- AlMn$_{2}$CuTe$_{4}$ (I$\bar{4}$2m): a learned potential, quasi-harmonic to first order, on a structure that the potential relaxed and DFT didn't coefficient of linear thermal expansion parallel to c at room temperature (machine learning force field) 0.4 10⁻⁶/K
- Al$_{4}$Co$_{2}$O$_{9}$ (P$\bar{3}$c1): G0W0 from r2SCAN smallest direct bandgap in single-shot GW (G₀W₀) with spin–orbit effects 3.50 eV, calculated G0W0+SOC direct–fundamental gap difference 0.00 eV